crystal  case  functional  defect formation enthalpy ΔHf [eV]
fluorite-type PtAl2  neutral Vac(Pt), 24-site supercell, μ_Al at the Al-rich limit  PET-OMat-S (machine-learned potential)  1.03